| formula | space group | system | functional | remark | result | experiment |
|---|---|---|---|---|---|---|
| ramsdellite TiO₂ | Pnma, no. 62 | +2% biaxial strain parallel to (100), zero out-of-plane strain | DFT-LDA | - | theoretical direct band gap 2.480 eV | unstrained TiO2 (anatase, I41/amd): smallest direct gap = 3.5 eV |
| HgMg₅S₄Te₂ | P3m1, no. 156 | - | MACE-MPA-0+D3(BJ) (machine-learned potential) | - | formation energy per atom -1.01 eV atom⁻¹ | - |
| In₃KP₂Te₂ | P4̄m2, no. 115 | - | DFT (PBEsol) | - | lowest zone-centre optic mode frequency (negative when imaginary) 10.41 cm^-1 | - |
| In₂La₂ZnMg | Cmme, no. 67 | - | DFT (PBEsol) | doubtful: it relaxed to a cell whose proportions differ from the given one's by over 8% | formation energy per atom -0.33 eV atom⁻¹ | - |
| Ru₄RhHf₅ | P4/mmm, no. 123 | (001) in-plane biaxial strain of +2% | DFT (r2SCAN) | - | average in-plane stress (tensile positive) 8.390 GPa | - |
| Ag2ZnSiSSe3 | Cm | - | DFT (PBEsol) | - | theoretical VBM–CBM gap 0.46 eV | - |
| Ni₃CoHf₄Ge₄ | I4̄2m, no. 121 | +2% biaxial strain parallel to (001), zero out-of-plane strain | DFT (r2SCAN) | - | average nearest-neighbour interatomic distance 2.565 Å; shortest Co nearest-neighbour distance 2.468 Å; distance from cobalt to the furthest atom in its first coordination sphere 2.788 Å | - |
| In₃Fe₂ | P3̄m1, no. 164 | - | DFT (PBEsol) | - | mL (most magnetic element) 0.100 Bohr magnetons; νH 0.344; vL (polycrystal) 4.051 km/s; transverse sound velocity vt of the polycrystalline aggregate 1.973 km/s; θD from elastic constants 250.6 K | - |
| Al₃GaIn₃N₇ | R3m, no. 160 | - | PET-OMAD-S+D3(BJ) (machine-learned potential) | - | mean atomic volume 12.5 Å^3/atom | - |
| ScNa₃Cl₆ | R3̄, no. 148 | - | DFT (PBEsol) | - | density 2.213 g/cm^3; average nearest-neighbour interatomic distance 2.562 Å; length of lattice vector a 6.960 Å; unit-cell edge length c 17.52 Å; average distance from the Sc site to its 6 nearest neighbors 2.477 Å | - |
| TiHfLi₄Na₄O₈ | P1̄, no. 2 | - | HSE06+BSE | - | EB of the lowest-lying direct exciton 1.410 eV; optical gap (lowest bright exciton) 3.480 eV; BSE refractive index at 589 nm 1.972 | - |
| Sn₂IrLiO₆ | R3, no. 146 | - | DFT (PBEsol) | - | compression modulus 127 GPa | - |
| V7Li | I4/mmm | - | PET-OMAD-S (machine-learned potential) | - | elastic modulus C11 169.8 GPa; elastic modulus C12 138.8 GPa; elastic modulus C13 118.3 GPa; elastic modulus C33 186.0 GPa; elastic modulus C44 0.07 GPa | - |
| ZrCo5 | F-43m | -2.4% uniaxial strain along [111] | DFT (PBEsol) | - | ΔE vs. the undeformed cell 5.481 meV/atom; uniaxial stress (+ tensile, − compressive) -6.050 GPa | - |
| AlGa₄As₃Sb₂ | Imm2, no. 44 | - | LAK | - | theoretical VBM–CBM gap 0.92 eV | - |
| AuSbS₂ | Pnma, no. 62 | - | rev-vdW-DF2 | - | mean atomic volume 23.5 Å^3/atom | - |